ωB97M-V/C-PCM//B3LYP-D4 run on cleavage of the Si–N bond by aqueous F⁻ in the Si(NH2)3-NHBH2 cluster model of SiBN, associative pathway, 3 additional explicit waters, etchant concentration 1 mol/L (remark: this method missed its lab check; the change with temperature is unreliable; ωB97M-V's Si-N barriers are far below those from measured etch rates) finished: log10 of the reaction rate per bond in 1/s from the Eyring equation at 80 °C with 1 M etchant = -6.9